DFT results

compound	symmetry	system	functional	remark	result
intermetallic TaTiZnGa	I-4m2, #119	lattice fixed to that of ZrTiZnGa	LDA	-	density of electronic states g(E) within roughly 0.2 eV on either side of the Fermi level 0.594 states/eV per atom; average Fermi velocity 4.130 10⁵ m/s
titanium gallium phosphide Ti<sub>6</sub>Ga<sub>2</sub>P	P-62m, #189	-	HSE	-	density of electronic states g(E) within roughly 0.2 eV on either side of the Fermi level 0.561 states/eV per atom
La<sub>2</sub>Sc<sub>2</sub>Si<sub>2</sub>N	I4/mmm, #139	-	rSCAN	-	density of electronic states g(E) within roughly 0.2 eV on either side of the Fermi level 0.831 states/eV per atom
intermetallic CdTi	P-6m2, #187	lattice fixed to that of MgTi	r²SCAN	-	density of electronic states g(E) within roughly 0.2 eV on either side of the Fermi level 0.695 states/eV per atom; intraband plasma frequency ω<sub>p</sub> (isotropic average) 3.475 eV; basal-plane Drude plasma energy ħω_p 4.221 eV; product of resistivity and electron mean free path, averaged over directions 19.70 10⁻¹⁶ Ω m²; product of resistivity and electron mean free path in the ab plane 13.51 10⁻¹⁶ Ω m²
Ti3Zn2Sn	P4/mmm	-	vdW-DF3-opt2	-	density of electronic states g(E) within roughly 0.2 eV on either side of the Fermi level 0.947 states/eV per atom
scandium titanium oxide Sc<sub>4</sub>TiO<sub>4</sub>	I4/m, #87	lattice fixed to that of Sc<sub>4</sub>TiN<sub>4</sub>	HISS	-	density of electronic states g(E) within roughly 0.2 eV on either side of the Fermi level 0.506 states/eV per atom
intermetallic Zn<sub>4</sub>Cu<sub>2</sub>Ga	I4/mmm, #139	-	HSE	-	density of electronic states g(E) within roughly 0.2 eV on either side of the Fermi level 0.205 states/eV per atom
praseodymium nickel silicide PrNiSi<sub>2</sub>	Amm2, #38	-	GGA-PBEsol	-	density of electronic states g(E) within roughly 0.2 eV on either side of the Fermi level 2.120 states/eV per atom; average Fermi velocity 0.953 10⁵ m/s; spin polarization ratio near the Fermi energy 73.97 %; maximum spin magnetic moment on a single atom 1.997 μB
zirconium vanadium gallium nitride ZrV<sub>5</sub>Ga<sub>2</sub>N<sub>2</sub>	Amm2, #38	-	r²SCAN+SOC	-	density of electronic states g(E) within roughly 0.2 eV on either side of the Fermi level 0.748 states/eV per atom
Sc2MnNi2Sn	P-3m1	on the lattice of Sc2MnRu2Sn	AM05	-	density of electronic states g(E) within roughly 0.2 eV on either side of the Fermi level 0.957 states/eV per atom; spin polarization ratio near the Fermi energy -35.28 %; maximum spin magnetic moment on a single atom 3.486 μB
Zr<sub>3</sub>S<sub>5</sub>Te	P3m1, #156	uniaxial [11-20] strain of -1.5%	LDA+SOC	-	density of electronic states g(E) within roughly 0.2 eV on either side of the Fermi level 0.205 states/eV per atom
CoPtAl2	Pmc21	-	r²SCAN+rVV10	-	density of electronic states g(E) within roughly 0.2 eV on either side of the Fermi level 0.528 states/eV per atom
intermetallic Ta<sub>5</sub>Ru	C2/m, #12	uniaxial [010] strain of +3%	HSE	-	density of electronic states g(E) within roughly 0.2 eV on either side of the Fermi level 0.529 states/eV per atom; E<sub>strain</sub> 10.59 meV atom⁻¹; uniaxial normal stress (compression negative) 6.463 GPa
lithium barium nitride LiBaN	P4<sub>2</sub>/mmc, #131	lattice fixed to that of LiSrN	LDA	-	density of electronic states g(E) within roughly 0.2 eV on either side of the Fermi level 0.105 states/eV per atom
intermetallic CrMn<sub>2</sub>Pt	P4/mmm, #123	-	r²SCAN	doubtful: it relaxed to a cell whose proportions differ from the given one's by over 8%	density of electronic states g(E) within roughly 0.2 eV on either side of the Fermi level 0.655 states/eV per atom; average Fermi velocity 3.790 10⁵ m/s; spin polarization ratio near the Fermi energy 14.36 %; maximum spin magnetic moment on a single atom 4.028 μB
intermetallic MgY<sub>2</sub>Ag	P4/mmm, #123	-	LDA+SOC	-	density of electronic states g(E) within roughly 0.2 eV on either side of the Fermi level 1.115 states/eV per atom; average Fermi velocity 2.357 10⁵ m/s
ordered Hf<sub>0.5</sub>Ti<sub>0.5</sub>Ni<sub>3</sub>	Cmmm, #65	-	r²SCAN+rVV10	-	density of electronic states g(E) within roughly 0.2 eV on either side of the Fermi level 0.696 states/eV per atom
InAuO2	P63/mmc	-	LDA	-	density of electronic states g(E) within roughly 0.2 eV on either side of the Fermi level 0.134 states/eV per atom
La2IrNi2	Immm	-	vdW-DF-C09	-	density of electronic states g(E) within roughly 0.2 eV on either side of the Fermi level 0.864 states/eV per atom
Ni3C	R-3c	-1.2% biaxial strain in the (0001) plane	r²SCAN	-	density of electronic states g(E) within roughly 0.2 eV on either side of the Fermi level 0.629 states/eV per atom; E<sub>strain</sub> 2.669 meV atom⁻¹; average in-plane stress (tensile positive) -3.773 GPa
In<sub>3</sub>B<sub>2</sub>NAs<sub>4</sub>	R3m, #160	-	GGA-PBEsol	-	density of electronic states g(E) within roughly 0.2 eV on either side of the Fermi level 0.225 states/eV per atom
intermetallic CoNiAgIr	Pmm2, #25	uniaxial [010] strain of +0.5%	LDA	-	density of electronic states g(E) within roughly 0.2 eV on either side of the Fermi level 1.463 states/eV per atom; average Fermi velocity 1.954 10⁵ m/s; spin polarization ratio near the Fermi energy -40.35 %; maximum spin magnetic moment on a single atom 1.576 μB
ZnHfSb	P4/nmm	-	WC	-	density of electronic states g(E) within roughly 0.2 eV on either side of the Fermi level 0.388 states/eV per atom
Sc2SbSe	R3m	on the lattice of Sc2SbTe	GGA-PBEsol	-	density of electronic states g(E) within roughly 0.2 eV on either side of the Fermi level 0.725 states/eV per atom; average Fermi velocity 2.632 10⁵ m/s; intraband plasma frequency ω<sub>p</sub> (isotropic average) 2.679 eV; basal-plane Drude plasma energy ħω_p 3.025 eV; intraband plasma energy for polarisation parallel to the c axis 1.797 eV; product of resistivity and electron mean free path, averaged over directions 19.77 10⁻¹⁶ Ω m²